Calculated properties

compound	case	functional	transition level above valence band (+1/0) [eV]	transition level below conduction band (+1/0) [eV]
c-elemental silicon	Pt-F pair (Pt_{Si}–F_{i}), M_tot = 0 μ_B at q = +1, M_tot = 1 μ_B at q = 0, metastable state at q = +1	DD-r2SCAN	0.55	0.60